| Formula | Symmetry | System | Method | Theoretical smallest direct gap [eV] |
|---|---|---|---|---|
| LaYCN2O2 | P3m1 | at 15 GPa | evGW0@PBEsol | 5.652 |